formula; space group; theory; ρ [g/cm^3]; energy above the lowest-energy combination of other phases [meV/atom]; cohesion energy [eV per atom]; Fermi-level density of states [per eV per atom]
Hf4SiN2; Cmcm; r2SCAN meta-GGA; 12.45; 85; 7.02; 0.38
Al8ZrC7; R-3m; r2SCAN meta-GGA; 3.48; 11; 5.80; 0.06